NaAl<sub>2</sub>S<sub>3</sub>I (space group Cm), keeping the AgAl<sub>2</sub>S<sub>3</sub>I lattice by RS-DDH -> computed lowest direct band-gap energy E<sub>dir</sub> 4.060 eV
VSi2 (space group Fddd), -1.5% biaxial strain in the (100) plane, other dimensions held by SevenNet-l3i5 (machine-learned potential) -> ΔE vs. the undeformed cell 7.372 meV/atom, mean in-plane stress (negative in compression) -6.391 GPa
cesium sodium molybdenum fluoride Cs<sub>2</sub>NaMoF<sub>6</sub> (space group Fm-3m) by PBEsol -> magnetization M 0.30 μB per atom
ruthenium bismuth selenide RuBiSe (space group P2<sub>1</sub>/c) by PBEsol -> average electron effective mass 0.40 m_e